First-principles data

compound	symmetry	functional	remark	energy relative to the composition-weighted average of CdSiAs₂ and CdSnAs₂ in their I4̄2d forms [meV per atom]
SnCd₂SiAs₄	I4̄	PBEsol	doubtful: two programs disagree under PBEsol	2.692